First-principles data

V2TlO6 (C2/m, #12) was studied in DFT-r2SCAN, where its electrons per atom (filled shells, Tl 6s) equals 1.2, its band centre from the Fermi level (filled shells, Tl 6s) equals -4.20 eV, its electrons per atom (filled shells, Tl 6p) equals 0.6, its band centre from the Fermi level (filled shells, Tl 6p) equals -4.90 eV, its electrons per atom (filled shells, V 3d) equals 2.9 and its band centre from the Fermi level (filled shells, V 3d) equals -4.92 eV. InGaCl4 (Pnma) was studied in r2SCAN+rVV10, where its electrons per atom (filled shells, Cl 3p) equals 5.4 and its band centre from the valence band top (filled shells, Cl 3p) equals -2.40 eV. FePO4 (Pbca, #61) was studied in r2SCAN+U, where its electrons per atom (filled shells, Fe 3d) equals 5.7, its band centre from the valence band top (filled shells, Fe 3d) equals -5.26 eV, its electrons per atom (filled shells, P 3p) equals 1.0, its band centre from the valence band top (filled shells, P 3p) equals -5.00 eV, its electrons per atom (filled shells, O 2p) equals 5.1 and its band centre from the valence band top (filled shells, O 2p) equals -2.77 eV. In4Rh2YSr (Amm2, #38) was studied in DFT-r2SCAN, where its electrons per atom (filled shells, Y 4d) equals 1.9, its band centre from the Fermi level (filled shells, Y 4d) equals -2.36 eV, its electrons per atom (filled shells, Rh 4d) equals 8.6, its band centre from the Fermi level (filled shells, Rh 4d) equals -2.11 eV, its electrons per atom (filled shells, In 5s) equals 1.1 and its band centre from the Fermi level (filled shells, In 5s) equals -5.90 eV. Within r2SCAN+rVV10, C15H15I2NO4S2 (P-1, #2) is found to have an electrons per atom (filled shells, N 2p) of 3.3, a band centre from the valence band top (filled shells, N 2p) of -4.14 eV, an electrons per atom (filled shells, S 3p) of 3.8, a band centre from the valence band top (filled shells, S 3p) of -4.02 eV, an electrons per atom (filled shells, I 5p) of 4.9 and a band centre from the valence band top (filled shells, I 5p) of -2.60 eV. Within r2SCAN+rVV10, BiSn2Ga2 (P4/mbm, #127) is found to have an electrons per atom (filled shells, Ga 4s) of 1.5, a band centre from the Fermi level (filled shells, Ga 4s) of -5.08 eV, an electrons per atom (filled shells, Ga 4p) of 1.7, a band centre from the Fermi level (filled shells, Ga 4p) of -4.20 eV, an electrons per atom (filled shells, Sn 5s) of 1.5 and a band centre from the Fermi level (filled shells, Sn 5s) of -6.72 eV. NaLaUS4 (Imma) was studied in r2SCAN+rVV10, where its electrons per atom (filled shells, S 3p) equals 4.6 and its band centre from the valence band top (filled shells, S 3p) equals -3.15 eV. Bi3TeSe3 (P21/m, #11) was studied in r2SCAN+rVV10, where its electrons per atom (filled shells, Bi 6s) equals 2.0, its band centre from the Fermi level (filled shells, Bi 6s) equals -11.36 eV, its electrons per atom (filled shells, Bi 6p) equals 2.5, its electrons per atom (filled shells, Te 5s) equals 1.9, its band centre from the Fermi level (filled shells, Te 5s) equals -11.86 eV and its electrons per atom (filled shells, Te 5p) equals 4.3. FrTaSiS5 (P-1) was studied in r2SCAN+rVV10, where its electrons per atom (filled shells, Ta 5d) equals 3.5, its electrons per atom (filled shells, Si 3p) equals 2.2, its electrons per atom (filled shells, S 3p) equals 4.6 and its band centre from the valence band top (filled shells, S 3p) equals -2.13 eV. TlNi2Y (Pmma, #51) was studied in DFT-r2SCAN, where its electrons per atom (filled shells, Tl 6p) equals 2.3 and its band centre from the Fermi level (filled shells, Tl 6p) equals -2.73 eV. ThPd3Cs2S6 (Fmmm, #69) was studied in r2SCAN+rVV10, where its electrons per atom (filled shells, Cs 5p) equals 6.0, its band centre from the valence band top (filled shells, Cs 5p) equals -7.75 eV, its electrons per atom (filled shells, Pd 4d) equals 8.9, its band centre from the valence band top (filled shells, Pd 4d) equals -2.46 eV, its electrons per atom (filled shells, Th 6d) equals 2.4 and its electrons per atom (filled shells, Th 5f) equals 0.6. Cs2Cu3SnF12 (R-3m) was studied in r2SCAN+U, where its electrons per atom (filled shells, Cs 5p) equals 6.0, its band centre from the valence band top (filled shells, Cs 5p) equals -5.69 eV, its electrons per atom (filled shells, Cu 3d) equals 9.1, its band centre from the valence band top (filled shells, Cu 3d) equals -2.44 eV, its electrons per atom (filled shells, Sn 5s) equals 0.5 and its band centre from the valence band top (filled shells, Sn 5s) equals -6.79 eV.